{"compound": "Hf3ZrTe4SSe3", "space_group": "Cm", "method": "PBE+D3(BJ)", "enthalpy of formation [eV/atom]": -1.11}
{"compound": "Mo4SeS5Te2", "system": "atomically thin sheet", "method": "RPBE", "remark": "doubtful", "valence band maximum below the vacuum level [eV]": 5.32}
{"compound": "Ga2AlAs3 (010) surface", "space_group": "Imm2", "system": "film thickness 6.0 Å", "method": "r²SCAN", "EA [eV]": 4.93}
{"compound": "Na3AgGe2S6", "space_group": "P1", "method": "PBE", "V/N [Å³ per atom]": 25.2}